BN (boron nitride) in F-43m, boron vacancy complexed with the nitrogen vacancy, charge +1, spin 1/2, about Cs symmetry, nucleus: B with 4 N at 1.47 to 1.60 Å, 3.06 Å from the atom with the most spin, mean of 2 alike by HSE06 (remark: in a test radical the isotropic part was over 25% off the all-electron value) -> smallest-magnitude ¹¹B A-tensor principal component -2.30 MHz, intermediate-magnitude principal value of A(¹¹B) -4.21 MHz, largest-magnitude principal value of the ¹¹B hyperfine tensor -4.88 MHz, core-polarization correction to the ¹¹B Fermi-contact hyperfine coupling 0.38 MHz